Computed values

Task: estimate the r2SCAN meta-GGA result for monoclinic Sr<sub>2</sub>ZnIn<sub>3</sub> (Cm, #8).
Answer: mean imaginary part of the interband dielectric function from 800 to 2500 nm 23

Task: estimate the r2SCAN meta-GGA result for orthorhombic CaCu<sub>2</sub>Al<sub>5</sub> (Immm, #71).
Answer: mean imaginary part of the interband dielectric function from 800 to 2500 nm 23

Q: What does r2SCAN meta-GGA give for Ag4Au3Zn (Immm)?
A: The mean imaginary part of the interband dielectric function from 800 to 2500 nm is 18.

Task: estimate the r2SCAN meta-GGA result for Hf2In3 (Fdd2).
Answer: mean imaginary part of the interband dielectric function from 800 to 2500 nm 32